Calculated properties

SnBiSe3 [P2_1/m] | rev-vdW-DF2 | N(E) within ~0.4 eV of E_F 0.412 states/eV per atom
LiScS2 [P3m1] | HSE | calculated bandgap 2.44 eV
BaSrMg2O8 [C2], 2:2 superlattice | MACE-MPA-0 (machine-learned potential) | atomic volume 13.4 Å^3/atom
GeSeS [P-4m2], 2:2 superlattice | r²SCAN+D3(BJ) | harmonic mean of the directional hole effective masses 0.752 m0 | median optical transition energy 5.574 eV
Mo2RhCo [I4/mmm] | r²SCAN | ΔH_f 0.01 eV/atom
Nb4Co4InGa [Pmc2_1], 2:2 superlattice | r²SCAN | calculated bandgap 0.00 eV
CVMo [P3m1], 1:1 superlattice | r²SCAN | N(E) within ~0.4 eV of E_F 0.478 states/eV per atom
Ti [Im-3m] | rSCAN | calculated bandgap 0.00 eV [experimental value: band gap 0 eV (β (bcc), metallic, no gap)]
V4InGaC2 [P-6m2], 3 + 3 superlattice | MACE-MPA-0 (machine-learned potential) | ΔH_f -0.46 eV/atom
Ti4AlGaO2 [P-3m1], 2:2 superlattice | HSE | N(E) within ~0.4 eV of E_F 0.477 states/eV per atom
GaTeSiAs, sheet, two monolayers in the same orientation, tellurium above silicon | HSE12 | calculated minimum direct band gap 1.714 eV
anatase-type SnO2 [I4_1/amd] | PBE0@PBE | calculated bandgap 3.96 eV [experimental value: SnO2 (rutile, P42/mnm): band gap 3.7 eV]